Computed values

Mn3P2S7 (space group #156) was studied in r2SCAN+rVV10, where its formation energy equals -0.60 eV/atom.
Within r2SCAN+rVV10, GeS5Sc2 (space group #25) is found to have a formation energy of -1.50 eV/atom.
C33Os14Ta38 (space group #147) was studied in GGA-PBEsol, where its formation energy equals -0.54 eV/atom.
Be6Fe8Os3Y2 (space group #166) was studied in r²SCAN, where its formation energy equals -0.07 eV/atom.
Within r²SCAN, Hf7O16Si (space group #1) is found to have a formation energy of -3.62 eV/atom.
N3Nb2V (space group #164) was studied in r²SCAN, where its formation energy equals -1.30 eV/atom.
Within r²SCAN, BaNa2O4Si (space group #62) is found to have a formation energy of -2.67 eV/atom.
As2GeS (space group #160) was studied in rev-vdW-DF2, where its formation energy equals -0.14 eV/atom.
Within r²SCAN, Cs2LiAlF6 (space group Fm-3m) is found to have a formation energy of -3.38 eV/atom.
Within r2SCAN+rVV10, Mn2SiTe4 (space group #49) is found to have a formation energy of -0.34 eV/atom.
Within r2SCAN+rVV10, CoMgSb2 (space group #164) is found to have a formation energy of -0.20 eV/atom.
Cs4Pb2CoMnF12 (space group C2) was studied in r²SCAN, where its formation energy equals -2.72 eV/atom.
Within r²SCAN, N5Nb2ScZn (space group #2) is found to have a formation energy of -1.06 eV/atom.
Ge3N5Sc (space group #87) was studied in r²SCAN, where its formation energy equals -0.54 eV/atom.
Within r2SCAN+rVV10, HfSbTe6Ti (space group #2) (nonmagnetic calculation) is found to have a formation energy of -0.60 eV/atom.
Within r2SCAN+rVV10, BiO5ScSn (space group #36) is found to have a formation energy of -2.25 eV/atom.
Within GGA-PBEsol, C2Fe2V3 (space group #139) is found to have a formation energy of -0.40 eV/atom.
Within r²SCAN, GaTi4V (space group #11) is found to have a formation energy of -0.21 eV/atom.
Ca3GaLaSb4 (space group #36) was studied in r²SCAN, where its formation energy equals -1.04 eV/atom.
Cr2WO5 (space group C2/c) was studied in r2SCAN+U, where its formation energy equals -2.17 eV/atom.
Sb2Te4V (space group #166) was studied in r2SCAN+rVV10, where its formation energy equals -0.24 eV/atom.
Within r2SCAN+rVV10, C3F18LiP (space group #2) is found to have a formation energy of -2.34 eV/atom.
Within r²SCAN, B3Pd7 (space group #186) is found to have a formation energy of -0.25 eV/atom.
FeNi2Bi (space group Pmna) was studied in r2SCAN+rVV10, where its formation energy equals -0.06 eV/atom.
Within r2SCAN+U, CoLiMgMn2O8Zn (space group #31) is found to have a formation energy of -2.02 eV/atom.
Co2RhSb3 (space group #194) was studied in GGA-PBEsol, where its formation energy equals -0.30 eV/atom.
Within r²SCAN, BIr4 (space group #11) is found to have a formation energy of -0.07 eV/atom.
La2YRhO6 (space group Pc) was studied in r²SCAN, where its formation energy equals -3.05 eV/atom.
BeF2 (space group #136) was studied in r2SCAN0, where its formation energy equals -3.59 eV/atom. Experiment gives BeF2 (tetragonal) a formation enthalpy of -1035 kJ/mol.
SnTi3 (space group #223) was studied in r²SCAN, where its formation energy equals -0.34 eV/atom.
ZnAl2B2ON4 (space group P21) was studied in r²SCAN, where its formation energy equals -1.51 eV/atom.
Within r2SCAN+U+rVV10, Co3O5Te (space group #139) is found to have a formation energy of -0.95 eV/atom.